Simulation summary

When the reaction Hf* + 4 F* + Hacac(g) → Hf vacancy + HfF3(acac)(g) + HF(g) at a top Hf atom (originally bonded to already come out onto the surface, 6.3 Å from its site, and has 6 F) on fluorinated monoclinic HfO2(-111), with 18.3 F per nm² (in a rebuilt form of the surface, 1.31 nm² cell) is calculated with rev-vdW-DF2//r2SCAN+rVV10 (remark: r2SCAN+rVV10 missed its lab check on which materials etch; the surface has many rebuilt forms, and lower ones may exist; the surface is metastable, as it has a lower form), the energy change of the overall reaction per etched atom is 2.07 eV.
When the reaction Al* + 3 F* + pyridine(g) → AlF3(py)(g) (py = pyridine) at the added Al atom (originally bonded to 5 F) on AlF3/α-AlF3(01-12) with one AlF3 unit added (1.92 nm² supercell) is calculated with rev-vdW-DF2//r2SCAN+rVV10 (remark: not checked against measurements), the energy change of the overall reaction per etched atom is 1.02 eV.
We ran r2SCAN+rVV10 on the reaction Zr* + 4 F* + SiCl4(g) → ZrF3Cl(g) + SiFCl3(g) at the added Zr atom (originally bonded to 6 F) on β-ZrF4(100) plus one ZrF4 formula unit (1.54 nm² supercell) (remark: this method missed its lab check on which materials etch) and found that its energy change of the overall reaction per etched atom is 1.69 eV.
We ran ωB97M-V//r2SCAN+rVV10 on the reaction Zr* + 4 F* + 4 Al(CH3)3(g) → Zr(CH3)4(g) + 4 AlF(CH3)2(g) at the added Zr atom (originally bonded to 6 F) on β-ZrF4(100) plus one ZrF4 formula unit (1.54 nm² supercell) (remark: r2SCAN+rVV10 missed its lab check on which materials etch) and found that its energy change of the overall reaction per etched atom is 3.42 eV.
When the reaction Al* + 3 F* + 2 CH3OH(g) → Al vacancy + AlF(OCH3)2(g) + 2 HF(g) at a top Al atom (originally bonded to 2 O and 2 F) on amorphous Al2O3 with 7.2 F per nm² (1.11 nm² cell) is calculated with rev-vdW-DF2//r2SCAN+rVV10 (remark: r2SCAN+rVV10 missed its lab check on which materials etch; one patch of a glass that a learned potential made; the surface is metastable, as it has a lower form), the energy change of the overall reaction per etched atom is 3.72 eV.
We ran HSE06-D3(BJ)//r2SCAN+rVV10 on the etch reaction NiCl2(s) + Hhfac(g) → NiCl(hfac)(g) + HCl(g) of bulk NiCl2 [R-3m] (remark: only r2SCAN+rVV10 has a lab check's verdict) and found that its energy change of the overall reaction per etched atom is 2.33 eV.
When the etch reaction 1/2 Ga2O3(s) + 3 HCl(g) + 2 PMe3(g) → GaCl3(PMe3)2(g) + 1.5 H2O(g) of Ga2O3 (bulk) [C2/m] is calculated with ωB97M-V//r2SCAN+rVV10 (remark: only r2SCAN+rVV10 has a lab check's verdict), the energy change of the overall reaction per etched atom is -2.18 eV.
We ran RPBE//r2SCAN+rVV10 on the reaction La* + 3 F* + Hhfac(g) → La vacancy + LaF2(hfac)(g) + HF(g) at a top La atom (originally bonded to 9 F) on LaF3(0001) slab (1.33 nm² supercell) (remark: r2SCAN+rVV10 missed its lab check on which materials etch) and found that its energy change of the overall reaction per etched atom is 2.72 eV.
We ran r2SCAN+rVV10 on the reaction Zn* + 2 F* + 2 H2(g) → Zn vacancy + ZnH2(g) + 2 HF(g) at a top Zn atom (originally bonded to 4 F and 1 O) on F-terminated wurtzite ZnO(10-10) with 11.9 F/nm² (1.34 nm² supercell) (remark: this method missed its lab check on which materials etch; the surface is metastable, as it has a lower form) and found that its energy change of the overall reaction per etched atom is 3.81 eV.
When the reaction Ga* + 3 F* + 2 Hhfac(g) → GaF(hfac)2(g) + 2 HF(g) at the added Ga atom (originally bonded to 6 F) on GaF3 (01-12) with one GaF3 unit added (2.01 nm² supercell) is calculated with ωB97M-V//r2SCAN+rVV10 (remark: r2SCAN+rVV10 missed its lab check on which materials etch), the energy change of the overall reaction per etched atom is 1.73 eV.
When the reaction Sc* + 3 F* + 2 Sn(acac)2(g) → Sc vacancy + ScF(acac)2(g) + 2 SnF(acac)(g) at a top Sc atom (originally bonded to 6 F) on hexacoordinate site on the (100) face of ScF3 (1.62 nm² supercell) is calculated with ωB97M-V//r2SCAN+rVV10 (remark: r2SCAN+rVV10 missed its lab check on which materials etch; includes a rearrangement of the surface; the vacancy's form may be peculiar to r2SCAN+rVV10), the energy change of the overall reaction per etched atom is 2.97 eV.